{"formula": "IrRhCuSi", "sg": "F-43m", "case": "neutral Cu vacancy, 32-atom cell", "xc": "PBEsol", "remark": "doubtful: the average over energy may be far from the value at the Fermi level itself, and can even change the other way", "density of electronic states g(E) within roughly 0.4 eV on either side of the Fermi level [states/eV per atom]": 0.492}
{"formula": "orthorhombic In4NP2As", "sg": "Pmm2, orthorhombic", "xc": "PBEsol", "density of electronic states g(E) within roughly 0.4 eV on either side of the Fermi level [states/eV per atom]": 0.046}
{"formula": "orthorhombic Pd5CuIn2", "sg": "Pbam, orthorhombic", "case": "substitutional Ag impurity at the Cu site, 1/4 substitution", "xc": "r2SCAN", "density of electronic states g(E) within roughly 0.4 eV on either side of the Fermi level [states/eV per atom]": 0.356}
{"formula": "AgZnGa", "sg": "P3m1", "xc": "TM", "remark": "doubtful", "density of electronic states g(E) within roughly 0.4 eV on either side of the Fermi level [states/eV per atom]": 0.344}
{"formula": "cubic Au3Cu", "sg": "Pm-3m, cubic", "case": "substitutional Sb impurity at the Au site, 1/24 substitution", "xc": "r2SCAN+D3(BJ)-ATM", "remark": "doubtful", "density of electronic states g(E) within roughly 0.4 eV on either side of the Fermi level [states/eV per atom]": 0.306}
{"formula": "monoclinic WMo9Ge6", "sg": "C2, monoclinic", "case": "neutral N interstitial defect, calculated in a cell of 32 atoms", "xc": "r2SCAN+SOC", "density of electronic states g(E) within roughly 0.4 eV on either side of the Fermi level [states/eV per atom]": 0.662}
{"formula": "Au8Al3", "sg": "R-3c", "case": "Si substituting for Al (site 3 of 3), 1 in 12", "xc": "r2SCAN", "density of electronic states g(E) within roughly 0.4 eV on either side of the Fermi level [states/eV per atom]": 0.195}
{"formula": "monoclinic PdNb2S6", "sg": "C2/m, monoclinic", "xc": "HSE06+D3(BJ)", "density of electronic states g(E) within roughly 0.4 eV on either side of the Fermi level [states/eV per atom]": 0.083}